Relaxed structures from a DFT study of an O vacancy near the interface of SiO2 on Si0.5Ge0.5(001) strained to Si

They can include metastable forms and reference structures, such as a clean host or a free molecule. Learned potentials proposed many of the starting structures, and made any amorphous part.

A reaction's end (Ge44H7O68Si89, charge +1), relaxed in r2SCAN:
208
Lattice="10.8886 0 0 0 10.8886 0 0.5626 0.159 30.5215" pbc="T T T"
O 2.839 8.138 0.082
O 8.337 2.649 0.218
Si 4.395 4.116 0.61
Si 1.661 7.072 0.552
Si 3.926 9.287 0.583
Si 1.313 1.216 0.68
Si 7.261 1.502 0.734
Si 9.394 3.778 0.806
Si 7.484 7.323 0.77
Si 9.118 9.075 0.757
Si 2.787 5.379 1.83
Ge 5.599 8.213 1.932
Ge 5.707 2.765 2.033
Si 8.29 5.472 2.009
Ge 0.128 8.207 1.957
Si 2.811 10.855 1.97
Ge 0.096 2.638 2.117
Si 8.264 10.805 2.11
Ge 4.186 6.746 3.292
Ge 4.204 1.362 3.35
Si 1.523 4.071 3.369
Ge 9.704 6.771 3.429
Si 1.487 9.538 3.411
Ge 9.617 1.269 3.527
Si 6.999 4.132 3.471
Si 6.863 9.538 3.478
Si 2.867 8.162 4.736
Si 2.875 2.751 4.774
Si 8.318 2.75 4.85
Ge 0.17 5.38 4.848
Ge 5.54 5.418 4.825
Si 8.296 8.179 4.79
Ge 0.14 10.807 4.905
Ge 5.524 10.885 4.871
Ge 1.542 1.37 6.22
Ge 6.961 1.382 6.248
Si 4.183 4.069 6.233
Ge 1.565 6.805 6.215
Ge 6.966 6.809 6.22
Si 4.149 9.495 6.22
Si 9.661 4.053 6.258
Si 9.609 9.48 6.261
Si 2.868 5.412 7.646
Si 8.299 5.399 7.622
Ge 0.147 8.166 7.64
Ge 5.576 8.201 7.638
Si 2.836 10.844 7.629
Si 8.291 10.856 7.646
Ge 0.159 2.732 7.67
Ge 5.583 2.766 7.658
Ge 4.181 1.349 9.021
Ge 9.65 6.761 9.035
Ge 9.636 1.339 9.075
Si 1.548 4.072 9.062
Si 6.985 4.088 9.069
Ge 4.206 6.797 9.07
Si 1.51 9.521 9.056
Si 6.951 9.539 9.059
Si 8.305 8.165 10.407
Si 2.893 2.739 10.458
Si 8.311 2.75 10.485
Ge 5.609 5.412 10.49
Ge 11.039 5.38 10.463
Si 2.861 8.205 10.463
Ge 11.028 10.838 10.494
Ge 5.557 10.887 10.457
Si 9.601 9.474 11.839
Ge 1.57 1.354 11.874
Ge 6.921 1.396 11.891
Si 4.229 4.062 11.889
Si 9.672 4.065 11.899
Ge 1.55 6.775 11.861
Ge 7.015 6.815 11.888
Si 4.178 9.569 11.874
Ge 10.974 8.114 13.231
Ge 5.601 8.252 13.226
Si 8.224 10.8 13.199
Ge 11.083 2.731 13.286
Si 2.924 5.412 13.277
Si 8.355 5.417 13.307
Si 2.878 10.888 13.346
Ge 5.572 2.785 13.4
Ge 9.614 1.247 14.52
Si 1.474 9.44 14.581
Si 1.61 4.077 14.682
Ge 4.287 6.854 14.65
Si 6.922 9.544 14.716
Si 7.036 4.146 14.764
Ge 9.66 6.778 14.787
Ge 4.188 1.386 14.863
Si 10.953 10.727 15.878
Si 8.389 2.656 15.99
Si 2.819 8.164 16
Ge 11.146 5.384 16.126
Ge 5.845 5.715 16.15
Si 8.297 8.245 16.115
Si 3.049 3.001 16.25
Ge 5.625 10.881 16.247
O 1.107 0.903 16.569
Si 10.093 3.604 17.277
Si 4.264 4.611 17.391
Si 1.852 6.577 17.429
Si 3.99 9.566 17.43
Si 9.466 9.771 17.404
Si 7.338 1.181 17.471
Si 0.83 1.999 17.729
O 2.321 2.656 17.742
Ge 6.99 7.185 17.823
O 3.099 5.641 17.955
O 8.438 10.942 17.964
H 3.074 10.508 18.136
H 9.656 3.997 18.631
O 5.069 4.002 18.677
O 10.028 8.977 18.736
O 6.872 2.046 18.789
O 1.147 7.213 18.76
O 0.38 1.159 19.047
Si 5.391 8.533 18.956
Si 6.377 3.446 19.434
O 7.597 4.522 19.539
Si 10.687 7.7 19.49
O 9.645 6.448 19.587
Si 8.061 6.074 19.753
O 5.966 9.87 19.758
O 4.945 7.511 20.192
Si 10.981 1.273 20.624
O 5.895 3.176 20.946
O 9.391 1.24 21
O 11.113 8.199 20.978
O 0.725 2.673 21.093
Si 5.684 10.469 21.233
O 4.681 0.842 21.288
O 0.75 10.848 21.336
O 7.818 6.365 21.386
O 3.296 3.006 21.586
Si 4.758 2.385 21.761
O 1.664 5.045 21.814
Si 4.694 7.737 21.776
O 7.082 10.981 21.833
Si 10.969 9.496 21.927
Si 1.797 3.422 22.025
Si 8.635 0.324 22.105
O 3.165 7.325 22.096
O 5.013 9.286 22.129
O 9.379 9.771 22.162
O 5.667 6.837 22.739
Si 2.388 6.099 22.8
Si 7.148 6.202 22.851
O 5.284 2.542 23.298
O 7.106 4.64 23.368
O 0.76 9.177 23.36
O 8.747 1.042 23.549
O 1.414 2.961 23.527
O 3.494 5.215 23.595
O 1.355 6.67 23.903
Si 6.221 3.507 24.177
H 1.895 3.316 24.282
Si 0.57 7.977 24.416
O 9.888 7.556 24.459
Si 8.382 7.192 24.811
Si 8.099 1.199 25.006
O 7.249 2.594 25.038
Si 3.889 5.103 25.147
O 5.315 4.351 25.214
H 8.459 4.877 25.251
O 7.18 10.777 25.356
O 2.703 4.205 25.8
O 8.638 5.648 25.823
O 4.003 6.573 25.787
O 7.819 8.26 25.899
O 1.042 8.423 25.882
O 9.329 1.368 26.042
H 2.582 10.426 26.097
O 5.359 8.839 26.198
Si 6.827 9.523 26.337
O 0.743 2.672 26.689
Si 4.463 7.662 26.893
Si 1.965 9.339 26.866
Si 2.043 3.538 27.12
Si 10.152 2.183 27.161
O 9.292 3.568 27.419
Si 8.963 5.136 27.491
O 3.136 8.374 27.481
O 3.164 2.598 27.793
O 6.946 10.118 27.845
O 5.337 4.127 27.895
O 10.216 6.019 27.987
O 5.331 6.831 27.995
O 1.03 9.966 28.022
O 1.642 4.74 28.113
O 5.42 1.416 28.21
O 7.582 5.458 28.208
O 10.321 1.187 28.418
Si 4.612 2.789 28.496
Si 5.989 5.46 28.568
Si 6.191 0.178 28.95
Si 0.561 5.547 29
Si 10.988 10.742 29.094
O 1.35 6.743 29.735
O 9.881 9.718 29.688
O 5.123 10.15 29.752
O 7.273 0.862 29.927
H 7.761 7.251 29.855
O 10.738 4.53 30.013
O 4.451 3.106 30.073
H 2.435 2.243 30.165
O 5.778 5.361 30.168
O 0.949 0.289 30.386

A reaction's end (Ge44H7O68Si89, charge +1), relaxed in HSE06:
208
Lattice="10.8886 0 0 0 10.8886 0 0.5626 0.159 30.5215" pbc="T T T"
O 2.861 8.142 0.135
O 8.365 2.661 0.266
Si 4.392 4.148 0.644
Si 1.688 7.074 0.598
Si 3.932 9.298 0.638
Si 1.323 1.21 0.717
Si 7.276 1.532 0.775
Si 7.505 7.333 0.788
Si 9.137 9.091 0.766
Si 9.435 3.772 0.854
Si 2.801 5.394 1.882
Si 8.311 5.481 2.021
Ge 0.137 8.218 1.977
Ge 5.62 8.215 1.956
Si 2.807 10.85 2.017
Ge 5.71 2.787 2.056
Si 8.274 10.811 2.125
Ge 0.114 2.623 2.17
Ge 4.204 6.757 3.321
Ge 4.21 1.373 3.367
Si 1.537 4.074 3.4
Ge 9.713 6.78 3.444
Si 1.489 9.535 3.446
Si 7.014 4.146 3.484
Si 6.878 9.544 3.493
Ge 9.622 1.259 3.559
Si 2.887 2.757 4.795
Ge 5.554 5.425 4.842
Si 2.877 8.166 4.756
Si 8.306 8.185 4.8
Si 8.322 2.755 4.859
Ge 0.176 5.384 4.86
Ge 0.143 10.801 4.934
Ge 5.531 10.89 4.878
Ge 1.55 1.374 6.23
Si 4.192 4.074 6.244
Ge 1.573 6.804 6.225
Ge 6.976 6.816 6.229
Si 4.155 9.502 6.227
Ge 6.966 1.385 6.253
Si 9.664 4.057 6.262
Si 9.609 9.477 6.277
Si 8.304 5.4 7.622
Ge 0.151 8.163 7.643
Ge 5.58 8.207 7.638
Si 2.842 10.846 7.632
Si 8.292 10.857 7.649
Ge 0.161 2.736 7.669
Ge 5.589 2.768 7.66
Si 2.874 5.412 7.65
Ge 4.184 1.352 9.017
Ge 9.652 6.76 9.033
Si 1.514 9.522 9.049
Ge 9.637 1.342 9.07
Si 1.552 4.073 9.058
Si 6.99 4.09 9.061
Ge 4.209 6.802 9.065
Si 6.954 9.542 9.057
Si 2.892 2.74 10.448
Si 8.306 8.166 10.395
Ge 5.559 10.889 10.448
Si 8.31 2.752 10.472
Ge 5.611 5.413 10.474
Ge 11.039 5.38 10.453
Si 2.859 8.207 10.451
Ge 11.03 10.838 10.479
Ge 1.548 6.776 11.845
Si 9.601 9.476 11.818
Ge 1.568 1.352 11.856
Ge 6.921 1.4 11.877
Si 4.228 4.065 11.866
Si 9.668 4.064 11.88
Ge 7.014 6.812 11.868
Si 4.172 9.572 11.854
Si 2.92 5.408 13.25
Ge 10.97 8.117 13.208
Ge 5.592 8.248 13.193
Si 8.228 10.801 13.173
Ge 11.075 2.728 13.26
Si 8.35 5.412 13.281
Si 2.873 10.884 13.324
Ge 5.565 2.786 13.374
Ge 9.614 1.247 14.501
Si 1.602 4.073 14.645
Ge 4.273 6.854 14.616
Si 1.47 9.442 14.558
Si 7.032 4.141 14.731
Si 6.915 9.543 14.669
Ge 4.178 1.387 14.83
Ge 9.653 6.775 14.752
Si 10.947 10.722 15.856
Si 8.379 2.655 15.96
Si 2.814 8.164 15.97
Ge 11.143 5.384 16.081
Ge 5.824 5.704 16.1
Si 8.281 8.243 16.061
Si 3.025 2.992 16.212
Ge 5.624 10.879 16.192
O 1.095 0.87 16.587
Si 10.091 3.604 17.225
Si 4.241 4.598 17.343
Si 7.329 1.165 17.423
Si 1.847 6.571 17.387
Si 3.991 9.581 17.38
Si 9.447 9.757 17.354
Si 0.816 2.002 17.706
O 2.305 2.655 17.704
Ge 6.956 7.183 17.744
O 3.088 5.634 17.91
O 8.426 10.929 17.913
H 3.086 10.521 18.096
O 5.043 3.973 18.621
H 9.671 4.003 18.581
O 6.833 2.009 18.741
O 1.135 7.204 18.713
O 10.011 8.953 18.677
Si 5.374 8.54 18.904
O 11.233 1.22 19.046
Si 6.346 3.412 19.369
O 7.575 4.483 19.428
Si 10.672 7.685 19.432
O 9.63 6.428 19.506
Si 8.055 6.03 19.596
O 5.969 9.842 19.739
O 4.861 7.52 20.112
Si 10.957 1.267 20.624
O 5.875 3.176 20.892
O 11.083 8.174 20.923
O 9.372 1.213 21.012
O 4.699 0.832 21.25
O 0.703 2.641 21.154
O 7.774 6.304 21.242
Si 5.681 10.446 21.209
O 0.736 10.816 21.266
O 3.289 2.992 21.537
Si 4.75 2.375 21.722
Si 4.611 7.74 21.689
O 7.078 10.915 21.838
O 1.638 4.997 21.892
Si 10.966 9.47 21.874
O 3.111 7.291 22.048
Si 8.63 0.28 22.113
Si 1.805 3.374 22.059
O 4.959 9.267 22.078
O 9.386 9.737 22.139
Si 6.986 6.022 22.581
O 5.614 6.806 22.608
Si 2.372 6.083 22.828
O 7.025 4.577 23.232
O 5.257 2.533 23.259
O 0.802 9.172 23.285
O 8.752 0.975 23.559
O 1.513 2.861 23.557
O 3.511 5.251 23.621
O 1.366 6.695 23.927
H 7.761 6.862 23.917
Si 6.204 3.47 24.157
H 1.953 3.257 24.313
Si 0.655 8.049 24.42
O 9.964 7.687 24.576
Si 8.116 1.2 25.012
O 7.229 2.557 24.982
O 5.33 4.338 25.19
Si 3.913 5.106 25.17
Si 8.642 7.212 25.282
O 7.194 10.799 25.413
O 2.728 4.209 25.812
O 4.059 6.566 25.82
O 1.202 8.555 25.828
O 9.338 1.415 26.035
O 8.734 5.799 26.013
O 7.932 8.372 26.106
O 5.435 8.818 26.206
H 2.718 10.54 26.238
Si 6.85 9.58 26.422
O 0.765 2.677 26.68
Si 4.527 7.659 26.918
Si 2.07 9.408 26.91
Si 2.042 3.558 27.129
Si 10.168 2.214 27.164
O 9.35 3.591 27.478
Si 8.981 5.162 27.52
O 3.213 8.397 27.499
O 3.15 2.625 27.83
O 5.311 4.16 27.924
O 6.907 10.179 27.917
O 5.395 6.842 28.019
O 1.632 4.767 28.1
O 1.075 9.954 28.053
O 10.205 6.019 28.161
O 5.394 1.459 28.273
O 7.601 5.384 28.304
O 10.351 1.173 28.387
Si 4.588 2.833 28.537
Si 6.017 5.459 28.608
Si 6.163 0.235 29.02
Si 0.59 5.53 29.067
Si 11.015 10.751 29.097
O 9.91 9.73 29.7
O 1.409 6.715 29.788
O 5.109 10.203 29.827
H 7.777 7.254 29.878
O 7.259 0.91 29.978
O 4.421 3.157 30.109
O 10.873 4.479 30.111
H 2.484 2.238 30.23
O 5.764 5.388 30.204
O 0.957 0.315 30.391

A reaction's end (Ge44H7O68Si89, charge +1), relaxed in HSE06:
208
Lattice="10.8886 0 0 0 10.8886 0 0.5626 0.159 30.5215" pbc="T T T"
O 2.858 8.132 0.103
O 8.349 2.643 0.243
Si 4.444 4.143 0.582
Si 1.688 7.059 0.568
Si 3.936 9.284 0.605
Si 1.332 1.214 0.693
Si 7.27 1.5 0.744
Si 9.409 3.766 0.828
Si 7.511 7.324 0.775
Si 9.138 9.092 0.764
Si 2.827 5.38 1.832
Ge 5.62 8.207 1.939
Ge 5.718 2.773 2.033
Si 8.304 5.471 2.019
Ge 0.144 8.205 1.96
Si 2.808 10.839 1.99
Ge 0.102 2.619 2.139
Si 8.27 10.803 2.124
Ge 4.209 1.365 3.348
Ge 4.204 6.746 3.303
Si 1.546 4.065 3.362
Ge 9.715 6.773 3.434
Si 1.494 9.526 3.43
Ge 9.621 1.26 3.548
Si 7.011 4.132 3.478
Si 6.874 9.533 3.487
Si 2.879 8.156 4.746
Si 2.884 2.749 4.779
Ge 0.188 5.374 4.84
Ge 5.55 5.414 4.833
Si 8.306 8.177 4.796
Si 8.322 2.75 4.858
Ge 0.145 10.796 4.919
Ge 5.528 10.885 4.87
Ge 1.549 1.367 6.223
Si 4.188 4.066 6.239
Ge 1.574 6.797 6.219
Ge 6.975 6.805 6.226
Si 4.154 9.494 6.223
Ge 6.965 1.378 6.252
Si 9.671 4.053 6.255
Si 9.611 9.473 6.272
Si 8.308 5.392 7.623
Ge 0.152 8.157 7.643
Ge 5.58 8.199 7.639
Si 2.84 10.839 7.632
Ge 0.162 2.729 7.67
Ge 5.587 2.762 7.661
Si 2.873 5.406 7.652
Si 8.293 10.851 7.651
Ge 4.183 1.346 9.022
Ge 9.653 6.756 9.038
Ge 9.636 1.338 9.077
Si 1.551 4.068 9.064
Si 6.991 4.084 9.069
Ge 4.207 6.796 9.073
Si 1.513 9.516 9.056
Si 6.953 9.536 9.062
Si 8.305 8.161 10.405
Si 2.892 2.735 10.457
Si 8.309 2.746 10.487
Ge 5.611 5.408 10.487
Ge 11.04 5.375 10.464
Si 2.859 8.202 10.466
Ge 11.028 10.832 10.491
Ge 5.557 10.882 10.458
Si 9.597 9.471 11.835
Ge 1.569 1.348 11.87
Ge 6.917 1.392 11.894
Si 4.227 4.059 11.883
Si 9.668 4.063 11.898
Ge 1.547 6.771 11.865
Ge 7.013 6.812 11.886
Si 4.173 9.568 11.874
Ge 10.965 8.114 13.232
Ge 5.595 8.249 13.222
Si 8.219 10.789 13.196
Ge 11.079 2.725 13.278
Si 2.924 5.406 13.273
Si 8.349 5.413 13.303
Si 2.874 10.882 13.346
Ge 5.561 2.78 13.399
Ge 9.61 1.24 14.51
Ge 4.282 6.849 14.648
Si 1.47 9.438 14.582
Si 1.607 4.07 14.671
Si 6.912 9.54 14.716
Si 7.027 4.143 14.754
Ge 9.643 6.78 14.785
Ge 4.177 1.381 14.866
Si 10.94 10.72 15.874
Si 8.377 2.651 15.969
Si 2.815 8.161 15.997
Ge 11.14 5.381 16.101
Ge 5.838 5.707 16.145
Si 8.267 8.234 16.122
Ge 5.618 10.877 16.247
Si 3.03 2.994 16.251
O 1.08 0.888 16.588
Si 10.072 3.612 17.249
Si 4.25 4.603 17.385
Si 1.844 6.566 17.412
Si 3.985 9.561 17.431
Si 9.442 9.765 17.389
Si 7.332 1.186 17.461
Si 0.801 2.008 17.718
O 2.291 2.655 17.735
Ge 6.963 7.169 17.838
O 3.087 5.635 17.943
O 8.429 10.944 17.949
H 3.066 10.501 18.131
H 9.619 4.019 18.593
O 5.067 4.006 18.668
O 1.12 7.199 18.736
O 10.011 8.972 18.724
O 6.879 2.064 18.773
O 11.223 1.191 19.048
Si 5.349 8.505 18.974
Si 6.361 3.444 19.438
Si 10.669 7.692 19.463
O 7.575 4.524 19.585
O 9.624 6.454 19.605
Si 8.04 6.076 19.78
O 5.935 9.822 19.794
O 4.865 7.486 20.197
Si 10.961 1.25 20.622
O 5.855 3.146 20.933
O 11.118 8.205 20.949
O 9.39 1.088 21.032
O 0.659 2.64 21.148
Si 5.692 10.385 21.286
O 0.807 10.84 21.291
O 4.766 0.802 21.374
O 7.81 6.407 21.405
O 3.259 2.906 21.566
Si 4.749 2.361 21.786
O 1.642 4.973 21.824
Si 4.639 7.686 21.787
Si 11.093 9.491 21.9
O 7.145 10.723 21.892
Si 1.783 3.353 22.049
O 3.106 7.276 22.122
Si 8.654 0.234 22.188
O 4.941 9.233 22.152
O 9.52 9.722 22.367
O 5.633 6.8 22.728
Si 2.33 6.042 22.808
Si 7.123 6.176 22.862
O 5.234 2.584 23.317
O 7.059 4.606 23.274
O 0.937 9.153 23.309
O 8.707 1.02 23.58
O 1.44 2.891 23.553
O 3.425 5.198 23.631
H 9.497 8.592 23.574
O 1.213 6.607 23.863
Si 6.213 3.537 24.173
O 9.779 7.883 24.237
H 1.92 3.245 24.306
Si 0.627 7.997 24.374
Si 8.32 7.098 24.908
Si 8.059 1.227 25.041
O 7.19 2.587 25.032
O 5.329 4.421 25.195
Si 3.877 5.109 25.168
O 7.137 10.811 25.389
O 2.727 4.186 25.831
O 8.871 5.892 25.834
O 3.953 6.597 25.771
O 7.779 8.317 25.837
O 0.976 8.383 25.868
O 9.301 1.408 26.049
H 2.512 10.382 26.026
O 5.324 8.85 26.223
Si 6.79 9.542 26.346
O 0.765 2.646 26.678
Si 4.429 7.662 26.896
Si 1.914 9.329 26.853
Si 10.142 2.248 27.144
Si 2.043 3.523 27.141
O 9.353 3.662 27.362
Si 9.007 5.25 27.358
O 3.086 8.373 27.462
O 3.165 2.592 27.824
O 5.347 4.115 27.871
O 6.925 10.112 27.86
O 5.289 6.809 27.977
O 0.962 9.978 27.968
O 1.622 4.724 28.117
O 7.584 5.49 28.077
O 10.225 6.05 28.081
O 5.42 1.413 28.227
O 10.298 1.231 28.398
Si 4.623 2.795 28.497
Si 6.025 5.453 28.511
Si 6.189 0.181 28.97
Si 0.565 5.532 29.032
Si 10.973 10.793 29.068
O 9.891 9.774 29.71
O 1.395 6.708 29.762
O 5.126 10.16 29.782
O 7.272 0.862 29.944
H 7.798 7.23 29.863
O 4.478 3.131 30.068
O 10.799 4.508 30.072
O 5.842 5.352 30.12
O 1.006 0.336 30.305
H 2.521 2.28 30.257
